DFT-r2SCAN predicts that Ta4Nb3V in P4/mmm has a N(E) within ~0.4 eV of EF of 1.377 states/eV per atom.
DFT-r2SCAN predicts that a sheet of In4Al3GaS6Se2 (remark: doubtful) has a mh* (harmonic average over directions) of 3.176 m_0.
DFT (LDA) predicts that the (100) surface plane of hafnium nickel arsenide (HfNi7As2) in I4/mmm (5.6 Å film) (remark: doubtful: it includes the strain energy of another functional's geometry) has a surface energy γ of 2.29 J/m².
DFT-HSE06 predicts that the (010) surface plane of TiIn2 intermetallic in Cmmm (13.1 Å film) has a computed electronic band gap of 0.00 eV.
TM gives the (11-20) surface of FeIr2Pd in R-3m (8.1 Å film) a N(E) within ~0.2 eV of EF of 1.164 states/eV per atom, a spin polarization ratio near the Fermi energy of 0.99 % and a maximum spin magnetic moment on a single atom of 2.930 μB.
DFT-PBEsol predicts that the (10-10) surface plane of Zr3Ir2RhAl3 intermetallic in P-62m (12.2 Å film) has a surface energy γ of 2.27 J/m².
DFT-r2SCAN gives the (010) surface plane of NbCo intermetallic in Pnma (4.0 Å film) an avg. NN distance rNN of 2.341 Å, a vertical distance between the film's topmost and bottommost nuclei of 1.836 Å and a min. internuclear distance of 2.341 Å.
DFT-r2SCAN gives Ag4TeO4S in P2_13 a computed width of the largest electronic gap close to EF of 1.264 eV and a computed energy gap between occupied and unoccupied states of 1.264 eV.
DFT-r2SCAN predicts that zirconium gallium nitride (Zr3GaN) in Cmcm has a unit cell dimension a of 3.395 Å, a b of 11.41 Å and a unit cell dimension c of 8.854 Å.
vdW-DF3-opt1 predicts that an In atom occupying a Pb lattice site (site 4 of 4) in Pb4Sn3Se2Te5 in Cm (1 in 12) has a substitution energy E_sub of 0.42 eV.
DFT-PBEsol gives the (11-20) surface plane of yttrium scandium selenide (YScSe2) in R3m (9.6 Å film) a surface energy γ of 1.08 J/m².
PBEsol+DMFT predicts that TaIrRhZn intermetallic in I-4m2 has a maximum PM-phase persistent d-shell moment of 0.044 μB and a largest unscreened (instantaneous) d-shell local moment of 1.187 μB.